Calculated properties

[r2SCAN] Mg6Pd3Ga (space group No. 36): ρλ product along the least favorable axis = 20.4 ×10⁻¹⁶ Ω m²